DFT results

amorphous Co62B28Si10 by r2SCAN meta-GGA (remark: a learned potential made the glass) -> density (d) 7.628 g/cm³, ⟨CN⟩ 11.7, average bond length 2.346 Å, energy of formation ΔEf -0.0798 eV per atom
amorphous Al59Si16Ba14Y11 oxide by r²SCAN+rVV10 (remark: a learned potential made the glass) -> density (d) 3.611 g/cm³, Young modulus 96.0 GPa, average cation coordination 5.00, average bond length 2.079 Å, energy of formation ΔEf -3.29 eV per atom
amorphous 64.9HfO2–16.2Al2O3–10.8La2O3–8.1Ta2O5 (mol%) by r²SCAN+rVV10 (remark: a learned potential made the glass) -> density (d) 7.608 g/cm³, Young modulus 124 GPa, average cation coordination 6.10, average bond length 2.121 Å, energy of formation ΔEf -3.55 eV per atom
amorphous Si$_{0.87}$B$_{0.13}$O$_{1.07}$N$_{0.58}$ by r²SCAN+rVV10 (remark: a learned potential made the glass) -> density (d) 2.450 g/cm³, Young modulus 107 GPa, average cation coordination 3.83, average bond length 1.647 Å, energy of formation ΔEf -2.13 eV per atom